Computed values

HfZrN2 [C2/m] (-2.4% uniaxial strain along [010]) was studied in DFT (PBE), where its atomic volume equals 12 A^3/atom.